Simulation summary

According to DFT (PBEsol), K₂TeO₄ in I4/mmm, no. 139 has a B_0 of 71 GPa.

At the DFT-LDA level, K₂TeI₄ in I4/mmm, no. 139 shows an elastic modulus C33 of 20.63 GPa, an elastic modulus C44 of 4.15 GPa, a Poisson's ratio (Voigt–Reuss–Hill average) of 0.296, a longitudinal wave velocity of the polycrystalline aggregate of 2.306 km s⁻¹, a polycrystalline transverse sound velocity of 1.242 km s⁻¹ and a Debye temperature from elastic wave velocities of 120.7 K.

At the M11 level, GeSiC2 in P-6m2 (+1% uniaxial strain along [11-20]) shows a computed energy gap of 6.44 eV.

At the r2SCAN meta-GGA level, LaTi₂Ga₂ in I4/mmm, no. 139 shows a magnetic moment per atom of 0.48 μB/atom.